{"formula": "BaGa2O7B2", "sg": "R32, No. 155", "case": "(10-14) surface, terminated by O over Ga, O and O, from the bulk band edges", "xc": "HSE06", "electron affinity [eV]": 1.49}
{"formula": "silver bismuth sulfide", "sg": "R-3m, No. 166", "case": "(01-12) surface, terminated by a half-occupied layer of S over AgBi, from the bulk band edges", "xc": "r2SCAN", "electron affinity [eV]": 4.54}
{"formula": "WCrLaCaO6", "sg": "Pc, No. 7", "case": "(010) surface, terminated by 2 O over Ca, from the bulk band edges", "xc": "HSE06", "electron affinity [eV]": 2.65}
{"formula": "C10H12MnN2O6", "sg": "C2/c", "case": "(010) surface, ending in 2 H (out of O2H2) over 2 O (out of O2H2) and 2 H, from the bulk band edges", "xc": "HSE06", "electron affinity [eV]": 1.51}
{"formula": "Y2AgCuO4", "sg": "P-6m2", "case": "(10-11) surface, ending in half a plane of Y over O, from the bulk band edges", "xc": "r2SCAN", "electron affinity [eV]": 0.88}
{"formula": "AgCuHgGeS4", "sg": "I-4", "case": "(001) surface, ending in half a plane of AgCu over 2 S, from the bulk band edges", "xc": "r2SCAN", "electron affinity [eV]": 4.68}
{"formula": "Ca2FeSbO6", "sg": "P21/c", "case": "(001) surface, ending in 2 O over FeSb, from the bulk band edges", "xc": "r2SCAN+U", "electron affinity [eV]": 3.89}
{"formula": "wurtz-stannite AgCd2GaSe4", "sg": "Pmn21", "case": "(100) surface, ending in Se over 2 Cd, from the bulk band edges", "xc": "HSE06", "electron affinity [eV]": 4.61}
{"formula": "RbCuO2", "sg": "Cmcm", "case": "(100) surface, ending in RbCuO2 over RbCuO2, from the bulk band edges", "xc": "r2SCAN", "electron affinity [eV]": 2.86}
{"formula": "Sr2Fe3O3Se2", "sg": "Pbam", "case": "(100) surface, ending in Fe over O, from the bulk band edges", "xc": "HSE06", "electron affinity [eV]": 1.20}
{"formula": "Cu(OTf)2", "sg": "P-1, No. 2", "case": "(001) surface, terminated by 2 F over F, from the bulk band edges", "xc": "r2SCAN+rVV10", "electron affinity [eV]": 5.70}
{"formula": "SnBeAsP", "sg": "I212121, No. 24", "case": "(110) surface, terminated by As over BeSn, from the bulk band edges", "xc": "r2SCAN", "electron affinity [eV]": 4.16}
{"formula": "Na3YC3O9", "sg": "Ama2, No. 40", "case": "(010) surface, terminated by O over O and NaCO, from the bulk band edges", "xc": "r2SCAN", "electron affinity [eV]": 0.71}
{"formula": "CoCl2·H2O", "sg": "Pna21, No. 33", "case": "(010) surface, terminated by Cl over Cl and Co, from the bulk band edges", "xc": "r2SCAN+U+rVV10", "electron affinity [eV]": 4.76}
{"formula": "K2In2B2P4O18H2", "sg": "P-1, No. 2", "case": "(011) surface, terminated by O over K, from the bulk band edges", "xc": "r2SCAN", "electron affinity [eV]": 2.15}
{"formula": "TaNd3O7", "sg": "C2221, No. 20", "case": "(011) surface, terminated by O over O, O and 2 O, from the bulk band edges", "xc": "r2SCAN", "remark": "4f levels left out", "electron affinity [eV]": 2.13}
{"formula": "Y2IrO6", "sg": "P21/c", "case": "(011) surface, ending in O over Y, O and O, from the bulk band edges", "xc": "HSE06", "electron affinity [eV]": 4.33}
{"formula": "lanthanum iodide", "sg": "Cmcm, No. 63", "case": "(010) surface, terminated by I over 2 I, from the bulk band edges", "xc": "r2SCAN+rVV10", "electron affinity [eV]": 4.01}
{"formula": "α'-strontium orthosilicate", "sg": "Pnma, No. 62", "case": "(100) surface, terminated by a half-occupied layer of Sr2O2 over Sr, O, 2 O, Si, Si, 2 O, O, Sr and Sr2O2, from the bulk band edges", "xc": "r2SCAN", "electron affinity [eV]": -0.92}
{"formula": "Cu2AgPSe4", "sg": "I-42m, No. 121", "case": "(101) surface, terminated by a half-occupied layer of Ag over Se, from the bulk band edges", "xc": "r2SCAN", "electron affinity [eV]": 4.23}
{"formula": "3C-SiC", "sg": "F-43m", "case": "(100) surface, ending in C over Si, from the bulk band edges", "xc": "HSE06", "electron affinity [eV]": 4.13, "observed": "SiC (3C, F-43m): electron affinity 4 eV"}
{"formula": "α-SrCN2", "sg": "Pnma", "case": "(010) surface, ending in SrCN2 over SrCN2, from the bulk band edges", "xc": "HSE06", "electron affinity [eV]": 0.24}
{"formula": "barium hexafluorogermanate", "sg": "R-3m, No. 166", "case": "(11-20) surface, terminated by 2 F over BaGeF2, from the bulk band edges", "xc": "HSE06", "electron affinity [eV]": 2.16}
{"formula": "CuLaTeSe", "sg": "P21/c, No. 14", "case": "(011) surface, terminated by Cu over Te, from the bulk band edges", "xc": "r2SCAN+rVV10", "electron affinity [eV]": 3.81}
{"formula": "CaSr5Te6", "sg": "C2/m, No. 12", "case": "(010) surface, terminated by Sr2Te2 over SrCaTe2, from the bulk band edges", "xc": "HSE06", "electron affinity [eV]": 2.43}
{"formula": "CaGeP2O8", "sg": "C2/m, No. 12", "case": "(11-2) surface, terminated by O over O, from the bulk band edges", "xc": "HSE06", "electron affinity [eV]": 2.77}
{"formula": "Mo2WSe2S4", "sg": "P3m1, No. 156", "case": "(0001) surface, terminated by S over Mo, S and S, from the bulk band edges", "xc": "HSE06", "electron affinity [eV]": 4.43}
{"formula": "Mn3Ba4O10", "sg": "Cmce, No. 64", "case": "(001) surface, terminated by a half-occupied layer of O over BaMnO2, Ba, 2 O, Mn, 2 O, Ba, BaMnO2, 2 O and Mn, from the bulk band edges", "xc": "r2SCAN+U", "electron affinity [eV]": 3.31}
{"formula": "MnPSe3", "sg": "R-3", "case": "(10-11) surface, ending in P over Se, from the bulk band edges", "xc": "HSE06", "electron affinity [eV]": 3.90}
{"formula": "Al4CdO7", "sg": "C2/c, No. 15", "case": "(110) surface, terminated by O over Al, from the bulk band edges", "xc": "HSE06", "electron affinity [eV]": 2.85}
{"formula": "IrVGe", "sg": "F-43m, No. 216", "case": "(311) surface, terminated by Ir over Ge, from the bulk band edges", "xc": "HSE06", "electron affinity [eV]": 3.83}
{"formula": "NiSb2F8", "sg": "C2/c, No. 15", "case": "(110) surface, terminated by 2 F over Sb, from the bulk band edges", "xc": "HSE06", "electron affinity [eV]": 3.53}